DFT results

When RuCp2 adsorbed on a free monolayer of MoS2 (coverage 0.72 per nm², intact) is calculated with r2SCAN+rVV10, the shortest nonbonded distance from adsorbate C to surface S is 3.40 Å.